Computed values

compound & space group & functional & result \\
\hline
orthorhombic AlGa$_2$PtCa & Imm2 & r²SCAN & mean Bader basin volume (Ca) 14.0 Å³; mean Bader basin volume (Pt) 31.1 Å³; mean Bader basin volume (Ga) 20.5 Å³; mean Bader basin volume (Al) 9.8 Å³ \\
monoclinic La$_5$SrP$_6$ & C2/m & r²SCAN+rVV10 & mean Bader charge (Sr) 1.43 e; mean Bader charge (La) 1.71 e; mean Bader charge (P) -1.66 e \\